Calculated properties

hexagonal TiHfSi [#194], under biaxial strain of +1.2% in the (0001) plane by PET-OMAD-S (machine-learned potential) (remark: without LO-TO splitting) => top optical phonon 329 cm-1